First-principles data

Q: What does scalar-relativistic r2SCAN give for an isolated pair of neutral Fe and Ge atoms (lowest electronic state found, classical scattering by the repulsive part of the potential, Fe striking Ge at rest, by laboratory energy) (remark: not checked against measurements)?
A: The stopping cross section due to elastic nuclear collisions at 177 eV is 312 eV Å², the stopping cross section due to elastic nuclear collisions at 531 eV is 585 eV Å², the stopping cross section due to elastic nuclear collisions at 1769 eV is 1020 eV Å² and the stopping cross section due to elastic nuclear collisions at 5307 eV is 1550 eV Å².

Q: What does ωB97M-V//ωB97X-D3(BJ) give for gaseous InCl2(NMe3) (name: dichloro(trimethylamine)indium) (remark: not checked against measurements)?
A: The ionisation energy (vertical) is 7.74 eV, the AIE is 6.70 eV, the electron affinity (vertical) is 1.75 eV, the adiabatic EA is 2.62 eV and the vertical photodetachment energy of the anion is 3.37 eV.

Q: What does optB88-vdW//rev-vdW-DF2 give for the reaction HMe-amd* → Me-amd* + H* on Al/Co-terminated CoAl(110) (HMe-amd: N,N'-dimethylacetamidine, Me-amd: N,N'-dimethylacetamidinate) (remark: the same calculation in rev-vdW-DF2 missed its lab check)?
A: The transition-state energy relative to the adsorbed reactant is 0.72 eV and the energy of the activated complex relative to the reactant in the gas phase is -1.08 eV.

Q: What does PBEsol on r2SCAN geometries give for Mn on Al's site at the coherent twin boundary on (111) in Al3Sc in Pm-3m (remark: not checked against measurements; this method finds another magnetic state)?
A: The E_seg at the site nearest the fault plane, negative for binding is -0.090 eV.

Q: What does DFT (r2SCAN) give for Al_Ge in diamond-cubic Ge (charge -1)?
A: The off-center displacement of Al is 0.00 angstrom.

Q: What does hybrid DFT (HSE06) give for interstitial oxygen in low-density amorphous InGaZnO4 (5.24 g/cm³) (at a site where it rests at charge 0 as a peroxide ion, with O bonded to Ga at 1.87 Å, Zn at 2.11 Å, and O bonded to Ga at 1.91 Å, In at 2.54 Å, Fermi level at the conduction band minimum, against ½O2) (remark: a learned potential made the glass; not checked against measurements, and a related check on crystals missed; one site in one model)?
A: The charged-state formation energy (q = 0) is 1.19 eV and the charged-state formation energy (q = -2) is -1.16 eV.

Q: What does hybrid DFT (HSE06) give for Er_Ta in B-Ta2O5 (with the pure elements as reservoirs) (remark: a hybrid suits this metal reservoir poorly; the guest's 4f shell is frozen; not checked against measurements)?
A: The E_form (E_F at midgap) is 1.40 eV, the stable charge state q at midgap E_F is -2 e, the E_f(q = 0, E_F = E_VBM) is 3.83 eV and the E_f(q = -2, E_F = E_VBM) is 6.16 eV.

Task: estimate the DFT (r2SCAN) result for B-doped wurtzite GaN with B on 16.7% of cation sites ((0001) film at -2% biaxial strain, one quasi-random Ga40B8N48 cell, single domain) (remark: the same calculation in r2SCAN+rVV10 missed its lab check).
Answer: substrate-clamped piezoelectric constant d33,f in the out-of-plane direction -0.38 pm/V

Task: estimate the PBE0-D3(BJ) on r2SCAN+rVV10 geometries result for the reaction Si-N + HF → Si-F + H-N of one molecule with one Si-N bond in Si52N56H16 model of Si-rich a-SiN:H with 13% hydrogen content (at one 1.75 Å bond picked as typical, with the attacked Si bonded to 4 N, and the leaving N to 3 Si at angles of 118° and 127° to the bond) (remark: the same calculation in r2SCAN+rVV10 missed its lab check on reaction energies; the glass is a bond-switching model; the attacked bond doesn't fully break).
Answer: net reaction energy E_rxn (reference: molecule in vacuum and empty glass matrix, negative values favorable) 0.71 eV

Task: estimate the scalar-relativistic r2SCAN result for an isolated Ar⁰–As⁰ atom pair (lowest electronic state found, positive if the As end is positive).
Answer: dipole at 1.1 Å internuclear separation -3.67 D, dipole at 1.2 Å internuclear separation -3.83 D, dipole at 1.3 Å internuclear separation -3.92 D, dipole at 1.4 Å internuclear separation -3.94 D, dipole at 1.5 Å internuclear separation -3.89 D and dipole at 1.6 Å internuclear separation -3.79 D

Q: What does optB88-vdW//rev-vdW-DF2 give for the surface reaction SiH2Cl2_ads → SiH2Cl_ads + Cl_ads on single-crystal Cu(111) (remark: not checked against measurements)?
A: The ΔE of reaction with adsorbates at infinite separation is -0.48 eV.

Task: estimate the r2SCAN+rVV10 result for one Cr atom on free-standing pristine monolayer GaSe (where it lands, in a periodic sheet of 64 atoms).
Answer: HOMO energy relative to the vacuum level on the atom's side -5.24 eV and bottom empty electronic level, measured from the vacuum level on the side where the atom sits -3.59 eV

Task: estimate the PBEsol (partly with r2SCAN force constants) + T-matrix and Boltzmann transport result for W_C in zinc-blende SiC (charge +2, W relaxed off the site, no free-carrier scattering, 1e20 defects/cm³) (remark: the same calculation in r2SCAN missed its lab check on dopants that give free carriers; the defect's scattering is probably a little low; from a small supercell, whose images affect the defect strongly).
Answer: mean defect scattering rate of 2 THz phonons 6.7 ns⁻¹, mean defect scattering rate of 3 THz phonons 240 ns⁻¹, mean defect scattering rate of 4 THz phonons 440 ns⁻¹, mean defect scattering rate of 6 THz phonons 110 ns⁻¹, mean defect scattering rate of 8 THz phonons 190 ns⁻¹ and mean defect scattering rate of 12 THz phonons 160 ns⁻¹

Q: What does hybrid DFT (HSE06) give for an O vacancy near the interface of amorphous HfO2 on amorphous InGaZnO4 (3.3 Å into the amorphous HfO2 from interface 2, at a site bonded to 4 Hf) (remark: one site in one model; shallow levels aren't counted; a lower structure may be missing)?
A: The equilibrium charge state over the entire bandgap of amorphous InGaZnO4 is 2 e.

Task: estimate the transition-state theory on RPBE with r2SCAN+rVV10's prefactor result for a single Cu adatom on Mo(1 ML, pseudomorphic)/Ta(110) (remark: not checked against measurements; the added element's arrangement is assumed).
Answer: site-to-site jump frequency per path along the easiest direction at 25 °C 1.2e+08 s⁻¹, site-to-site jump frequency per path along the easiest direction at 100 °C 8e+08 s⁻¹, site-to-site jump frequency per path along the easiest direction at 250 °C 7e+09 s⁻¹ and site-to-site jump frequency per path along the easiest direction at 400 °C 2.3e+10 s⁻¹

Q: What does ωB97X-D3(BJ) give for the saddle point of the gas-phase CH3CH2SH + c-(OSiH2OSiH2) → CH3CH2SSiH2OSiH2OH reaction (singlet path; second reactant: a molecular model of a siloxane ring of two Si; surface modeled: silica)?
A: The H···S separation in the bond undergoing cleavage is 1.75 angstrom, the bond order (Mayer) of the H–S bond undergoing cleavage is 0.45, the Si···O separation in the bond undergoing cleavage is 1.82 angstrom, the bond order (Mayer) of the Si–O bond undergoing cleavage is 0.73, the length of the developing hydrogen–oxygen bond is 1.12 angstrom and the MBO of the forming H–O bond is 0.52.